First-principles data

r²SCAN predicts that LiBaCuAs2 in I-4m2 has an electronic density of states at the Fermi level N(EF) of 0.11 per eV per atom.
r2SCAN+rVV10 gives InSnF3 in P21/m, no. 11 a conduction-band effective mass of 1.10 m0.
r²SCAN predicts that Ti4CrCo3 in P4/mmm, no. 123 has a logarithmic volume derivative of the magnetic moment of 2.08 and a bulk modulus of elasticity of 152 GPa.
r²SCAN gives Ag5Au3 in Cmmm, no. 65 an Ag 4d PDOS at EF (states/eV/Ag atom) of 0.039 and an Au 5d PDOS at EF (states/eV/Au atom) of 0.066.
r²SCAN predicts that NiFeCr4S8 in F-43m, no. 216 has a n(Ni 3d) per atom summed over filled states of 8.6, a nickel 3d band centre (filled states only, Fermi level at zero) of -1.87 eV, a n(Fe 3d) per atom summed over filled states of 6.2, an iron 3d band centre (filled states only, Fermi level at zero) of -4.20 eV, a n(Cr 3d) per atom summed over filled states of 4.7 and a chromium 3d band centre (filled states only, Fermi level at zero) of -2.59 eV.
r2SCAN+rVV10 shifted to the HSE06 gap gives CsVPS5 in P-1 a calculated absorption onset relative to the band gap of 0.10 eV, a photon energy at which the direct absorption coefficient reaches 10 μm⁻¹ of 1.69 eV, a direct contribution to the absorption coefficient at 589 nm of 3.3 per μm and a photovoltaic efficiency limit of a 0.5 μm film from direct optical transitions of 27.8 %.
r²SCAN gives Pb2O3 (dilead trioxide) in P21/c, no. 14 a ⟨q_Bader⟩(Pb) of 1.74 e and a ⟨q_Bader⟩(O) of -1.16 e.
r²SCAN predicts that Sc4CoAu3 in P4/mmm has a product of resistivity and electron mean free path along the least favourable axis of 20.0 ×10⁻¹⁶ Ω m² and a degree of transport spin polarisation of 24 %.
r²SCAN predicts that Ca5Mg4Zn in P4/mmm has an unscreened free-electron (Drude) plasma energy of 5.38 eV, a lowest plasmon energy ħω_pl of 10.14 eV, a localised surface plasmon Q factor (−ε1/ε2) for 633 nm light of 0.65, an absorptance averaged over the solar spectrum in the opaque limit of 30 %, a luminous transmittance of a 10 nm thick film of 41 % and a hyperbolic spectral bandwidth Δ(ħω) of 0.00 eV.
r²SCAN gives CaY2 in P-3m1, no. 164 a wavelength of the reflectance dip of 400 nm and a dip reflectance of 40 %.
r2SCAN+rVV10 predicts that PdVSe4 in Cm, no. 8 has a magnetization M of 0.2 μB/atom.
r²SCAN predicts that Na5AuO3 in C2/m has an E_above_hull of 24 meV per atom, an E_coh per atom of 3.15 eV/atom, a ρ of 4.39 g/cm^3 and a formation energy with SOC of -1.227 eV/atom.